Simulation summary

At the r2SCAN meta-GGA level, Ru substituting for Co at the Σ5 (310)[001] symmetric tilt grain boundary in fluorite CoSi2 (substituting for Co 1.1 Å from the boundary plane, one solute atom per 0.89 nm²) (remark: not checked against measurements) shows a segregation energy relative to a substitutional site in bulk CoSi₂ (negative = favorable segregation) of -0.87 eV. At the RPBE+D4 level, Sn-for-Co substitution at the Si-terminated CoSi₂(111) ∥ 2L graphene CSL interface (one solute atom per 1.10 nm², matched at 3:7 surface cells, rotated by 10.9°, graphene strained by 0.1% and 0.1%) (remark: not checked against measurements; an idealized interface, with no sites tried inside the graphene) shows a ΔE_seg for the lowest-energy segregation site, bulk CoSi₂ substitutional reference (negative = attractive) of -3.10 eV.